Simulation summary

| compound | case | functional | remark | result |
|---|---|---|---|---|
| the reaction COOH* → COH* + O* on Rh(111) | - | r2SCAN+rVV10//rev-vdW-DF2 | not checked against measurements; the slab's lower magnetic state isn't used | ΔEr (each adsorbed species calculated separately) -0.14 eV |
| (001)-(2×1) surface of Si, clean away from the reaction site | reaction Ge2H5* → GeH2* + GeH3* (decomposition of an adsorbed fragment; the group's GeH3 moves to a surface Si atom that is two bonds from its site, and its Ge atom bonds to a surface Si atom that is three or more bonds from its site) at the two atoms of one dimer (Si-Ge2H5 and Si-H), 2.36 nm² slab cell | rev-vdW-DF2//r2SCAN+rVV10 | not checked against measurements; other bonds change too; the surface rearranged as it relaxed | reaction energy -0.24 eV |